Calculated properties

Compound & Space group & Case & Method & Remark & Result & measured \\
\hline
monoclinic barium calcium indium antimonide (Ba$_2$CaIn$_2$Sb$_4$) & C2/m & - & N12 & doubtful: it includes the strain energy of another functional's geometry & formation energy -0.62 eV/atom & - \\
rhombohedral MgLaPt$_4$Al$_2$ intermetallic & R-3m & (11-20) slab, film 10.7 angstroms in thickness & r2SCAN+rVV10 & - & density of states within about 0.2 eV of the Fermi level 0.390 states/eV per atom & - \\
orthorhombic yttrium scandium aluminum nitride (YSc$_3$AlN$_5$) & Imm2 & - & r²SCAN & - & hole mass (harmonic mean over directions) 0.390 m_e & - \\
Co3NiO8 & R-3m & - & r2SCAN+rVV10 & - & density of states within about 0.4 eV of the Fermi level 0.551 states/eV per atom; spin polarisation near the Fermi level -79.06 %; largest spin moment on one atom 0.731 μB & - \\
potassium sodium scandium fluoride (K$_2$NaScF$_6$) & - & film with its surfaces parallel to the (100) planes, ~12 Å thick & LDA & - & ionization potential 7.06 eV & - \\
YPtAg & - & (010) film, about 14 Å thick (on the ordered crystal's own axes), with Lu for the outermost Y & HSE & - & calculated band gap 0.00 eV & - \\
Cu2GeSSe2 & Cm & - & r²SCAN & - & lattice constant a 6.659 Å; lattice constant b 11.58 Å; lattice constant c 6.351 Å & - \\
tetragonal MgPt$_2$Al intermetallic & P4/mmm & (110) slab, film 10.2 angstroms in thickness & r2SCAN+SOC & - & work function 4.53 eV & - \\
monoclinic Ni$_3$Sb$_2$As$_2$ (010) & P2$_1$/c & film 9.5 angstroms in thickness & r²SCAN & - & surface energy 0.80 J/m2 & - \\
alpha-Bi$_2$Se$_3$ & - & bismuth-site gallium, 1/14 substitution & r2SCAN+D3(BJ)-ATM & - & calculated widest gap near the Fermi level 0.993 eV; calculated gap between filled and empty levels 0.993 eV & undoped Bi2Se3 (tetradymite, R-3m): band gap = 0.27 eV (298 K) \\
InAl3N4 & R3m & (11-20) surface, 4.8 Å film & MVS & - & ionization potential 5.22 eV & - \\
Zr3TaTe8 & R-3m & - & r2SCAN+D3(BJ) & - & density of states within about 0.4 eV of the Fermi level 0.401 states/eV per atom & - \\